{"compound": "Na6MnCl8", "space_group": "Fm-3m", "method": "r2SCAN meta-GGA", "bulk elastic modulus [GPa]": 24}
{"compound": "monoclinic NaSbI4", "space_group": "C2/m", "method": "r2SCAN+rVV10", "bulk elastic modulus [GPa]": 13}
{"compound": "V2P", "space_group": "Pnma", "method": "r2SCAN meta-GGA", "bulk elastic modulus [GPa]": 219}
{"compound": "Bi2Mg4O9", "space_group": "P-3c1", "method": "r2SCAN meta-GGA", "bulk elastic modulus [GPa]": 141}
{"compound": "triclinic Fe9Al7O24", "space_group": "P1", "method": "r2SCAN+U", "bulk elastic modulus [GPa]": 198}
{"compound": "tetragonal Cu2MgGeTe4", "space_group": "I-4", "method": "r2SCAN+rVV10", "bulk elastic modulus [GPa]": 52}
{"compound": "orthorhombic CdGaSbTe", "space_group": "Pmn2_1", "method": "r2SCAN+rVV10", "bulk elastic modulus [GPa]": 48}
{"compound": "orthorhombic WCoB", "space_group": "Pnma", "method": "r2SCAN meta-GGA", "bulk elastic modulus [GPa]": 357}
{"compound": "tetragonal Hf4CoGa", "space_group": "P4/mcc", "method": "DFT (PBEsol)", "bulk elastic modulus [GPa]": 129}
{"compound": "NaZn2Al4", "space_group": "Cmmm", "method": "r2SCAN meta-GGA", "bulk elastic modulus [GPa]": 63}
{"compound": "usovite-type Ba2CaCuV2F14", "method": "r2SCAN+U", "bulk elastic modulus [GPa]": 57}
{"compound": "cubic Fe3Co4Al", "space_group": "Im-3m", "method": "r2SCAN meta-GGA", "bulk elastic modulus [GPa]": 202}
{"compound": "Co3AlO6", "space_group": "R3", "method": "r2SCAN+U", "bulk elastic modulus [GPa]": 269}
{"compound": "tetragonal La2PtO4", "space_group": "I4/mmm", "method": "r2SCAN+rVV10", "bulk elastic modulus [GPa]": 148}
{"compound": "Rb2AuI4", "space_group": "Pbam", "method": "r2SCAN meta-GGA", "bulk elastic modulus [GPa]": 9}
{"compound": "alpha-vanadium pentoxide", "space_group": "Pmmn", "method": "r2SCAN+U", "bulk elastic modulus [GPa]": 64, "experiment": "bulk modulus 50 GPa"}
{"compound": "tetragonal SrMnBiF", "space_group": "P4/nmm", "method": "r2SCAN meta-GGA", "bulk elastic modulus [GPa]": 46}
{"compound": "orthorhombic CsZnAuSe2", "space_group": "Cmme", "method": "r2SCAN meta-GGA", "bulk elastic modulus [GPa]": 23}
{"compound": "Er3CSe2", "space_group": "P-3m1", "method": "r2SCAN meta-GGA", "bulk elastic modulus [GPa]": 100}
{"compound": "trigonal Zr9C2N4", "space_group": "P-3c1", "method": "r2SCAN meta-GGA", "bulk elastic modulus [GPa]": 197}
{"compound": "tetragonal Mn2FeZnN", "space_group": "P4/mmm", "method": "r2SCAN meta-GGA", "bulk elastic modulus [GPa]": 145}
{"compound": "α-Y2TiO5", "method": "r2SCAN meta-GGA", "bulk elastic modulus [GPa]": 148}
{"compound": "orthorhombic Ca5Al2", "space_group": "Ibam", "method": "r2SCAN meta-GGA", "bulk elastic modulus [GPa]": 29}
{"compound": "rhombohedral ordered ScSe0.8S0.2", "space_group": "R-3m", "method": "r2SCAN meta-GGA", "bulk elastic modulus [GPa]": 91}